Simulation summary

With DFT-r2SCAN, we obtain for an N dangling bond (backed by three Ga) near the interface of Si3N4 on the polar faces of GaN (1.1 Å into the GaN from interface 2, the N face, (000-1), of GaN against Si3N4, Fermi level at the VBM of GaN, against H2 molecules) (remark: one site in one model; not checked against measurements) an E_form(q = 0) with respect to the H-passivated site of 2.49 eV and an E_form(q = -1) with respect to the H-passivated site of 3.36 eV.